First-principles data

GeBiSbTe4 [I-4m2]
functional: PBE
lattice constant a: 6.180 Å
lattice constant c: 12.15 Å
density: 6.541 g/cm³
mean distance to the nearest neighbour: 3.047 Å

orthorhombic AgCrVO5 [Pmn21]
functional: PBE+U
lattice constant a: 3.542 Å
lattice constant b: 5.114 Å
lattice constant c: 11.90 Å